DFT results

Bi1 Br5 Cs2 I1 In1 (space group P1, triclinic)
functional: PBEsol
cell volume per atom: 40.6 Å³ per atom

Hg2SeTe (space group R3m), +3% biaxial strain in the (11-20) plane
functional: Stillinger-Weber (force field)
lowest zone-centre optic mode frequency (negative when imaginary): 27.46 cm^-1